First-principles data

HSE06 on r2SCAN+rVV10 geometries predicts that the 180° (010) wall between ferroelectric domains of Pca21 orthorhombic Hf0.944La0.028Ta0.028O2 (tetragonal component conserved, polar layers matched across the boundary, one sample of random alloy disorder on 216 sites) (remark: not checked against measurements; a layer may have turned towards the monoclinic phase) has a γDW of 366 mJ/m².
DFT-r2SCAN predicts that an In atom (bonded to 5 O and 1 H; to 6 O without the defect; 2.28 Å from the defect) at an O vacancy holding two H (charge +2; as one H on metal and a hydroxyl; the missing O was bonded to 4 In; nearest metals In at 2.1 Å, In at 2.3 Å, In at 2.3 Å, In at 2.6 Å and Ga at 3.5 Å) in In-Ga-Zn oxide (amorphous, 3:1:2 metal atomic ratio) (remark: not checked against measurements; a learned potential made the glass; without the cell's charged background, about 0.2 eV higher per unit of positive charge; with the core hole its sign may differ) has an initial-state In 1s core-level shift (CLS) from the mean In binding energy in the defect-free film of 0.40 eV and an initial-state indium 1s core-electron binding energy minus that of the same atom without the defect of 0.42 eV.
r2SCAN+rVV10 gives the band of the rock of NH2 bonded to Si (4 modes per cell) at the reacting site before the step N-H* + HfCl4 → N-HfCl3* + HCl on Si(100)-(2×1) with 0.5 ML NH2 and 0.5 ML H (one of each on every dimer, NH2 all on one side of the row) (lateral cell size 1.2 nm²) (remark: not checked against measurements) an integrated IR absorption intensity per cell, polarised along the surface normal of 0.0 km/mol.
ωB97M-V/SMD//B3LYP-D4 with 12 explicit outer waters plus a DLPNO-CCSD(T) correction found without them predicts that the reaction [Zr(OH)4(H2O)2] + C6H5NO2 ⇌ [Zr(C6H4NO2)(OH)3(H2O)] + 2 H2O in aqueous solution (ligand, in any protonation state: picolinate) (remark: not checked against measurements, and ωB97M-V/SMD's mean absolute error on binding constants is 2.5 log units) has a decimal logarithm of the equilibrium constant K at 25 °C of 8.2.